Calculated properties

formula, symmetry, system, method, result
(001) MgPt5As surface, P4/mmm, -, RPBE, adsorption energy of O by RPBE 1.661 eV; adsorption energy of OOH by RPBE 3.98 eV; adsorption energy of O less that of OOH by RPBE -2.32 eV
La3Al2Sn2, Immm, (001) surface, RPBE, adsorption energy of O by RPBE -1.80 eV
(100) FeAl2O4 spinel surface, -, -, RPBE, adsorption energy of O by RPBE 0.47 eV; adsorption energy of Cl by RPBE -1.86 eV; adsorption energy of O less that of Cl by RPBE 2.33 eV
(001) Ti6InBi surface, Amm2, -, RPBE, adsorption energy of O by RPBE -3.25 eV; adsorption energy of CO by RPBE -2.92 eV; adsorption energy of O less that of CO by RPBE -0.34 eV
(001) CeRh2GeSi surface, I4mm, -, RPBE, adsorption energy of O by RPBE -1.74 eV; adsorption energy of N by RPBE -1.36 eV; adsorption energy of N less that of O by RPBE 0.38 eV
Sc2Co12P7, P-6, (12-31) surface, RPBE, adsorption energy of O by RPBE -0.96 eV
(111) alpha-ZrPt surface, -, -, RPBE, adsorption energy of O by RPBE -1.68 eV
(10-10) Ti3GeN2 surface, P63/mmc, slab: large, RPBE, adsorption energy of O by RPBE -0.776 eV